Crystal; Space group; Case; observed; Theory; Remark; Result
Ba2Sn; Pnma; -; -; r²SCAN+rVV10; -; volume per atom 43.2 Å3/atom
Na4SnSe4; P-42_1c; -; -; GGA-PBE; -; formation energy -0.93 eV per atom
KMnFeO4; Pc; -; -; r²SCAN+U; the magnetic order is undecided; "largest atomic magnetic moment 3.96 μB; μ_0M_s 0.24 T; ferromagnetic stabilization energy relative to the lowest competing magnetic order -28 meV per magnetic atom"
Mg3PN; Imma; -; -; r²SCAN+rVV10; -; volume per atom 14.3 Å3/atom
half-Heusler HfPtSn; -; -; -; r²SCAN; -; "density 12.80 g cm⁻³; atomization energy per atom 6.19 eV per atom"
cadmium hexafluorozirconate; Fm-3m; -; -; HSE; -; volume per atom 19.1 Å3/atom
orthorhombic YTiO3; -; transition: Curie; -; r²SCAN+U fit to orders, mean field; -; MFA Curie temperature from a fit to different magnetic orderings 76 K
KRhF4; Cmcm; -; -; r²SCAN; -; net magnetic moment μ 0.00 Bohr magnetons per atom
Li2Ag2SiSe4; Ccce; -; -; r²SCAN; -; "density 4.01 g cm⁻³; E_hull (compound itself excluded from the hull) 33 meV per atom; atomization energy per atom 3.31 eV per atom"
ordered MoI0.5Br0.5Cl2; Amm2; -; -; r²SCAN+U+rVV10; -; volume per atom 28.8 Å3/atom
Ga2(BO3)F3; P321; -; -; r²SCAN; -; volume per atom 9.5 Å3/atom
thallium tetrathiophosphate; P-1; -; Tl3PS4 (K3PS4 type, Pnma): density = 6.04 g/cm³ (X-ray density, X-ray diffraction); r²SCAN; -; "density 5.90 g cm⁻³; E_hull (compound itself excluded from the hull) 17 meV per atom; atomization energy per atom 3.19 eV per atom"
indium sesquitelluride; P2_1; -; In2Te3 (F-43m): smallest direct gap = 1.14 eV (298 K); r²SCAN+rVV10; -; computed smallest direct band-gap energy Eg,dir 0.99 eV
Na2FeInO4; P2/m; -; -; r²SCAN; -; net magnetic moment μ 0.00 Bohr magnetons per atom
LaRu2Si2; I4/mmm; -; -; r²SCAN; -; volume per atom 17.9 Å3/atom
trisodium antimonate; P2/c; -; -; r²SCAN; -; "density 4.36 g cm⁻³; E_hull (compound itself excluded from the hull) -95 meV per atom; atomization energy per atom 3.97 eV per atom"